Computed values

According to rev-vdW-DF2, CCH₂CHC(ads) on Ir(211) has a minimum bond length from adsorbed-species carbon to surface iridium of 1.85 angstrom, a longest C-C bond length in the adsorbate of 1.54 angstrom and a largest C-H bond length inside the adsorbate of 1.11 angstrom.